First-principles data

crystal, case, functional, r_min(Re–Mo) measured from the solute [Å], Bader charge of the rhenium solute [e], atomic volume of the Re solute (Voronoi) [Å3]
Re at the Σ5 (001) twist boundary in body-centred cubic Mo, "most favorable segregation site, 1 solute per 0.99 nm²", r2SCAN, 2.54, -0.77, 15.5